crystal; space group; functional; shear modulus [GPa]; Young's modulus [GPa]
Zr3TiN4; P-6m2; PBEsol; 169; 420
NaErO2; R-3m; r2SCAN; 63; 156
BeMnO2; I-42d; r²SCAN+U; 71; 187
Cs8Zn3BeTi4O16; Pm; r2SCAN; 10; 27
LaPt2O4; P4_2/mmc; r2SCAN; 49; 126
KZnGa3P4; R3m; PBEsol; 37; 93
Cd2Si3Se4S4; P-4; r2SCAN; 18; 45
Ba3ZnTa2O9; P-3m1; r2SCAN; 74; 190
neodymium stannate (Nd2Sn2O7); Fd-3m; r2SCAN; 95; 242
NaLuO2; R-3m; r2SCAN; 66; 162
NdSBr; P21/c; r2SCAN; 21; 54
CdZnO2; Pmc21; r2SCAN; 14; 40
HgCd2SeS2; Cmc2_1; r²SCAN+rVV10; 14; 40
Sc4S3Cl2; R-3m; r2SCAN; 17; 43
thallium(III) chloride (TlCl3); Fddd; r2SCAN; 5; 12
BiInSe2; R-3m; r²SCAN+rVV10; 23; 59